First-principles data

Si$_{4}$O$_{5}$N$_{2}$ with an amorphous structure, one NO molecule, min.-energy site, 1 cell, d(center–nearest atom) = 2.6 Å in pristine glass, min. contact d(N···O) = 2.75 Å | r2SCAN+rVV10 (remark: not checked against measurements; a learned potential made the glass; the search can miss sites where the gas takes an electron or reacts) | insertion energy (from the gas phase, negative when bound) -0.34 eV | ZPE correction to the solution energy 0.05 eV